First-principles data

DFT (r2SCAN) run on titanium (space group P63/mmc), Ni diffusing interstitially finished: transition-state nickel magnetic moment = 0 Bohr magnetons, V_rel (saddle point) = 13.1 Å³, closest Ni-Ti contact in the saddle-point configuration = 2.14 Å